| compound | space group | system | functional | remark | conduction band minimum below the vacuum level [eV] | expt. |
|---|---|---|---|---|---|---|
| GeSiC2 | Ama2 | (100) surface, 7.9 Å film | HSE | - | 4.56 | - |
| Cs2MoOBr5 | I4mm | (100) surface, 3.7 Å film | GGA-PBEsol | - | 4.50 | - |
| Al2S3 | - | sheet | r2SCAN+rVV10 | - | 3.60 | - |
| Rb2AgAuH6 | I4/mmm | (100) surface, 5.8 Å film | LAK | - | 1.67 | - |
| RbNbAsO5Cl | P4/nmm | (100) surface, 10.0 Å film | GGA-PBEsol | - | 4.17 | - |
| (100) In4GaP4As surface | No. 44 | 6.2-Å-thick slab | r²SCAN | - | 4.61 | - |
| HfSHBr | No. 160 | 2D slab, 1-layer | r2SCAN+D3(BJ) | doubtful | 4.14 | - |
| Fr2PoCl4Br2 | I4/mmm | (100) surface, 7.7 Å film | MS1 | - | 3.39 | - |
| Lu2O2Se | P63/mmc | (11-20) surface, 7.4 Å film | SCAN+rVV10 | - | 2.82 | - |
| (001) AgBS2 surface | No. 15 | 6.9-Å-thick slab | HSEsol | - | 3.66 | - |
| GaAlS3 | No. 36 | 2D slab, 1-layer | TASK | - | 3.01 | - |
| (100) Sr2In2O5 surface | No. 12 | 4.8-Å-thick slab | mBEEF | - | 2.60 | - |
| AlPSiS | No. 156 | 2D slab, N = 2 layers | r2SCAN+D3(BJ) | doubtful | 5.23 | - |
| (010) Cs2NH5 surface | No. 8 | 10.9-Å-thick slab | DFT-LDA | - | 0.92 | - |
| (010) FeNb2O6 surface | No. 12 | 7.5-Å-thick slab | r2SCAN+rVV10 | - | 3.23 | - |
| ZnSiO3 | Pnma | (100) surface, 9.8 Å film | HLE17 | - | 4.33 | - |
| (010) Ca2NiWO6 surface | No. 14 | 8.3-Å-thick slab | vdW-DF-cx | - | 4.68 | - |
| (100) Li2BaAs2 surface | No. 139 | 9.0-Å-thick slab | r²SCAN | - | 2.36 | - |
| BeZnTe2 | - | film, in (010) orientation,, ~8 Å slab cut parallel to {11-20} of the hexagonal parent structure, with S occupying the outermost Te sites | r²SCAN | - | 2.99 | - |
| (001) B-Ta2O5 surface | - | 8.0-Å-thick slab | HSEsol | - | 5.10 | Ta2O5 (phase not stated): electron affinity 3.3 eV |
| (11-20) Na2Li2SrP2 surface | No. 166 | 11.1-Å-thick slab | HSE12s | - | 2.35 | - |
| NbOBr2 | No. 5 | 2D slab, N = 2 layers | r2SCAN+D3(BJ)-ATM | - | 4.82 | - |
| (100) ordered CdS0.4Se0.6 surface | No. 5 | 18.9-Å-thick slab | TM | - | 4.96 | - |
| ordered W0.4Mo0.6Se2 | - | 2D slab | HSE | - | 3.63 | - |